[PW91] (11-20)-oriented C2 Si1 surface (P3m1), t_film = 7.4 Å (remark: doubtful: it includes the strain energy of another functional's geometry): specific surface energy = 2.1 J m⁻²
[DFT-r2SCAN] Hf1 O6 Pb2 Sn1 (P4mm) (remark: doubtful): lattice constant c = 4.157 Å
[DFT-PBE] ordered GeS0.25Te0.75 (Cm): bulk modulus B = 31 GPa
[DFT-PBE] ordered Ge0.4Si0.6 (C2/m), Sb-for-Ge substitution (next to 4 Ge), substitution level 1/12: cell length a = 6.888 Å, unit-cell edge length b = 3.967 Å, lattice constant c = 16.34 Å, ⟨d_NN⟩ (dopant site, 4-fold coordination) = 2.641 Å, relative change in mean atomic volume = 1.705 %
[DFT-PBEsol] K1 La1 O6 Ti2 (P4/mmm), neutral missing K atom, 40-atom supercell (remark: doubtful): total spin moment per cell = 0.273 μ_B, maximum spin magnetic moment on a single atom = 0.022 μ_B
[DFT (LDA)] Ta2CN (Pmma), H substituting for N, 1 in 8: mean density of states in a window of roughly ±0.4 eV centred on E_F = 0.460 states/eV per atom
[DFT-PBE] Al4 As2 P1 Sb1 (P-42m): CBM effective mass = 0.17 m₀
[DFT-r2SCAN] ThGeSe (I4/mmm), Cl substituting for Se, 10% Cl: mean density of states in a window of roughly ±0.4 eV centred on E_F = 0.229 states/eV per atom
[EAM (force field)] FeMo2 (P-3m1), (11-20) surface, 6.5 Å film: specific surface energy = 2.0 J m⁻²
[PW91] Ge1 Hf1 O8 Si1 Zr1 (Pmmm): formation energy from the elements = -2.7 eV atom⁻¹
[DFT-PBEsol] ordered W0.75Mo0.25O3 (P4mm): cell length a = 5.300 Å, lattice constant c = 7.923 Å
[DFT-PBEsol] YSc4N5 (I4/mmm), (110) surface, 9.1 Å film: mean density of states in a window of roughly ±0.2 eV centred on E_F = 0.017 states/eV per atom